Computed values

[DFT (r2SCAN)] enargite Cu₃AsS₄, +1.6% equibiaxial strain in (001), other strain components zero: mean NN distance = 2.272 Å, minimum first-shell coordination distance d_min of S = 2.251 Å, longest S bond length in the first coordination shell = 2.337 Å
[DFT (PBE)] CoNi₃Si₈ in No. 47, -1% isotropic strain within the (001) plane: longest Co bond length in the first coordination shell = 2.317 Å, (001) out-of-plane strain = 0.801 %